amorphous InGaZnO4 of low density (5.53 g/cm³), Zn atom (bonded to 4 O at 1.96 to 2.10 Å), defect-free, quenched sample 2 by r²SCAN (remark: such values missed their lab check; a learned potential made the glass) -> C_Q(⁶⁷Zn) -21.1 MHz, asymmetry parameter of the nuclear quadrupole interaction 0.88